Simulation summary

Ce<sub>2</sub>CoIr<sub>3</sub>B<sub>4</sub>C<sub>2</sub> (C222)
functional: DFT (PBEsol)
remark: doubtful: the average over energy may be far from the value at the Fermi level itself, and can even change the other way
electronic density of states near the Fermi level (within about 0.4 eV): 1.077 states/eV per atom

Mg<sub>5</sub>Pd<sub>4</sub>Co (P4/mmm)
functional: r2SCAN+SOC
electronic density of states near the Fermi level (within about 0.2 eV): 0.360 states/eV per atom